compound  case  method  remark  total ionization cross section at an incident electron energy of 70 eV [Å²]  total ionization cross section at an incident electron energy of 100 eV [Å²]  total ionization cross section at an incident electron energy of 200 eV [Å²]  total ionization cross section at an incident electron energy of 500 eV [Å²]  total ionization cross section at an incident electron energy of 1000 eV [Å²]
gaseous MgF(NH2)  name: amidofluoromagnesium  binary-encounter-Bethe (BEB) theory on Hartree-Fock orbitals with an ωB97M-V threshold  not checked against measurements  5.98  5.94  4.90  2.98  1.83
gaseous MoCl4(NEt2)  name: tetrachloro(diethylamido)molybdenum  binary-encounter-Bethe (BEB) theory on Hartree-Fock orbitals with an ωB97M-V threshold  not checked against measurements; its ionization threshold is unsure; Hartree-Fock's electronic state may differ from DFT's  27.9  27.2  21.6  12.6  7.64
gaseous SeH(NH2)  name: amidohydridoselenium  binary-encounter-Bethe (BEB) theory on Hartree-Fock orbitals with an ωB97M-V threshold  not checked against measurements  7.09  6.73  5.15  2.94  1.76
gaseous GeCl2(NCMe)  name: (acetonitrile)dichlorogermanium  binary-encounter-Bethe (BEB) theory on Hartree-Fock orbitals with an ωB97M-V threshold  not checked against measurements  15.9  15.2  11.8  6.77  4.07
gaseous SiClBr2I  name: dibromochloroiodosilane  binary-encounter-Bethe (BEB) theory on Hartree-Fock orbitals with an ωB97M-V threshold  not checked against measurements  18.0  16.8  12.6  7.01  4.16
gaseous SiHClBrI  name: bromochloroiodosilane  binary-encounter-Bethe (BEB) theory on Hartree-Fock orbitals with an ωB97M-V threshold  not checked against measurements  14.7  13.8  10.3  5.72  3.39
gaseous RuCl3Br  name: bromotrichlororuthenium  binary-encounter-Bethe (BEB) theory on Hartree-Fock orbitals with an ωB97M-V threshold  not checked against measurements; Hartree-Fock's electronic state may differ from DFT's; a ground state's spin is unsure  16.9  16.4  12.9  7.52  4.55
gaseous RuH(PF3)  name: hydrido(trifluorophosphine)ruthenium  binary-encounter-Bethe (BEB) theory on Hartree-Fock orbitals with an ωB97M-V threshold  not checked against measurements; Hartree-Fock's electronic state may differ from DFT's  11.5  11.7  10.0  6.30  3.93
gaseous BCl2(dmp)  name: dichloro(3-dimethylaminopropyl)borane  binary-encounter-Bethe (BEB) theory on Hartree-Fock orbitals with an ωB97M-V threshold  not checked against measurements  22.6  22.0  17.4  10.2  6.14
gaseous WH5  name: tungsten pentahydride  binary-encounter-Bethe (BEB) theory on Hartree-Fock orbitals with an ωB97M-V threshold  not checked against measurements; Hartree-Fock's electronic state may differ from DFT's  7.59  7.19  5.53  3.18  1.92
gaseous Ir(CO)2(NO)  name: dicarbonyl(nitrosyl)iridium  binary-encounter-Bethe (BEB) theory on Hartree-Fock orbitals with an ωB97M-V threshold  not checked against measurements; Hartree-Fock's electronic state may differ from DFT's  13.0  13.2  11.2  6.98  4.34
gaseous SiH3SiH  name: silylsilylene  binary-encounter-Bethe (BEB) theory on Hartree-Fock orbitals with an ωB97M-V threshold  not checked against measurements  8.84  8.03  5.76  3.13  1.84
gaseous SbH2Me  name: dihydrido(methyl)antimony  binary-encounter-Bethe (BEB) theory on Hartree-Fock orbitals with an ωB97M-V threshold  not checked against measurements  8.49  7.88  5.83  3.24  1.92
gaseous Me2SO  name: dimethyl sulfoxide  binary-encounter-Bethe (BEB) theory on Hartree-Fock orbitals with an ωB97M-V threshold  not checked against measurements  10.1  9.97  8.06  4.79  2.91
gaseous RuBr2(CO)4  name: dibromotetracarbonylruthenium  binary-encounter-Bethe (BEB) theory on Hartree-Fock orbitals with an ωB97M-V threshold  not checked against measurements; Hartree-Fock's electronic state may differ from DFT's  21.7  21.5  17.6  10.6  6.53
gaseous HfBr(NMe2)3  name: bromotris(dimethylamido)hafnium  binary-encounter-Bethe (BEB) theory on Hartree-Fock orbitals with an ωB97M-V threshold  not checked against measurements; Hartree-Fock's electronic state may differ from DFT's  31.7  30.7  24.3  14.2  8.57
gaseous TiCl2(NH2)2  name: diamidodichlorotitanium  binary-encounter-Bethe (BEB) theory on Hartree-Fock orbitals with an ωB97M-V threshold  not checked against measurements; Hartree-Fock's electronic state may differ from DFT's  14.2  13.9  11.1  6.56  3.99
gaseous AlH3(thf)  name: trihydrido(tetrahydrofuran)aluminium  binary-encounter-Bethe (BEB) theory on Hartree-Fock orbitals with an ωB97M-V threshold  not checked against measurements  15.1  14.6  11.5  6.72  4.07
gaseous ZnMe(OtBu)  name: (tert-butoxo)(methyl)zinc  binary-encounter-Bethe (BEB) theory on Hartree-Fock orbitals with an ωB97M-V threshold  not checked against measurements  17.6  17.4  14.4  8.82  5.49
gaseous Ir(O2CH)2  name: bis(formato)iridium  binary-encounter-Bethe (BEB) theory on Hartree-Fock orbitals with an ωB97M-V threshold  not checked against measurements; Hartree-Fock's electronic state may differ from DFT's  13.4  13.8  11.9  7.44  4.63
gaseous SnMe3Br  name: bromotrimethyltin  binary-encounter-Bethe (BEB) theory on Hartree-Fock orbitals with an ωB97M-V threshold  not checked against measurements  16.9  16.0  12.2  6.89  4.12
gaseous Zn(NCO)  name: (isocyanato)zinc  binary-encounter-Bethe (BEB) theory on Hartree-Fock orbitals with an ωB97M-V threshold  not checked against measurements  6.92  7.02  6.10  3.99  2.57
gaseous Co(SiH3)(CO)2  name: dicarbonyl(silyl)cobalt  binary-encounter-Bethe (BEB) theory on Hartree-Fock orbitals with an ωB97M-V threshold  not checked against measurements; its ionization threshold is unsure; Hartree-Fock's electronic state may differ from DFT's; a ground state's spin is unsure  12.1  12.0  10.1  6.31  3.95
gaseous Zn(NH2)2  name: diamidozinc  binary-encounter-Bethe (BEB) theory on Hartree-Fock orbitals with an ωB97M-V threshold  not checked against measurements  7.95  7.97  6.78  4.34  2.77